Computed values

Compound, Symmetry, Case, Method, Remark, ²⁷Al CQ [MHz], ∫(ρ↑ − ρ↓) dV over the atom's Voronoi cell [electrons]
α-aluminium oxide, -, "carbon-yttrium pair (C_O–Y_Al), charge -1, spin 1/2, about C1 symmetry, nucleus: Al with 5 O at 1.88 to 2.07 Å and 1 C at 1.89 Å, 1.89 Å from the atom with the most spin", PBEsol on HSE06 geometries, -, -15.8, 0.011
wurtzite aluminum nitride, "P6₃mc, #186", "germanium-germanium pair (Ge_Al–Ge_Al), charge +1, spin 1/2, about Cs symmetry, nucleus: Al with 4 N at 1.88 to 1.90 Å, 3.16 Å from the atom with the most spin, mean of 2 alike", PBEsol on HSE06 geometries, this charge is never the stable one, -2.19, 0.009